trigonal Ba3NiSb2O9 (P-3m1), neutral Cu in an interstitial position, supercell of 30 atoms by r2SCAN+rVV10 (remark: doubtful: the moment doesn't fit the electron count, so bands are partly filled on this k-mesh) -> theoretical gap between filled and empty levels 0.000 eV
Hf2CSe (P63/mmc), (11-20) surface, 8.5 Å film by HSEsol (remark: doubtful: it includes the strain energy of another functional's geometry) -> surface energy 2.47 J/m²
RbLi2F3 (I4/mmm), (100) surface, 5.8 Å film by PET-MAD-S 1.6 (machine-learned potential) -> surface energy 0.52 J/m²
rhombohedral Mg4AuZn3(10-10) (R-3m), thickness t = 6.6 Å by BEEF-vdW (remark: doubtful: it includes the strain energy of another functional's geometry) -> surface energy 0.85 J/m²
rhombohedral MgLa2CoO6 (R-3), Rh-on-Co substitution, substitution level 1/4 by r²SCAN -> substitution energy 1.03 eV
monoclinic Cu2HgSiS3Se(0 1 0) (Cm), thickness t = 11.6 Å by HSE06 -> ionization potential 6.34 eV
Ca3La3Pd4 (C2), Li substituting for Pd (site 1 of 3), 1 in 12 by r2SCAN+SOC -> density of states within about 0.4 eV of the Fermi level 0.761 states/eV per atom
hexagonal RbK2Bi(11-20) (P-6m2), thickness t = 12.4 Å by r2SCAN+D4 -> electron affinity 2.28 eV
monoclinic K2PdTe2 (C2/m) by HSEsol -> theoretical widest gap near the Fermi level 0.934 eV, theoretical gap between filled and empty levels 0.934 eV
tetragonal Ba4PBiO(1 0 0) (I4mm), thickness t = 5.1 Å by r²SCAN -> surface energy 0.39 J/m²
monoclinic ordered LaP0.8Sb0.2(1 0 0) (C2/m), thickness t = 6.2 Å by r²SCAN -> density of states within about 0.2 eV of the Fermi level 0.403 states/eV per atom
monoclinic Zr3SSe5 (Cm) by GFN1-xTB (tight binding) (remark: doubtful: it relaxed to a cell whose proportions differ from the given one's by over 8%) -> volume 24.0 Å³ per atom
Fe4ZnGa (C2/m) by PBEsol+DMFT -> largest lasting moment of a d shell in the paramagnet 1.761 μB, largest instantaneous moment of a d shell 2.298 μB
ZnMoN2 (P63/mmc), (11-20) surface, 7.2 Å film by r2SCAN+rVV10 -> electron affinity 3.99 eV
GaAl2As3 (P3m1), (11-20) surface, 6.0 Å film by MACE-MPA-0 (machine-learned potential) -> surface energy 0.63 J/m²
YMg7C8N16 (C2/m), close pair by SevenNet-0 (machine-learned potential) -> interaction energy of the pair (negative for attraction) 0.374 eV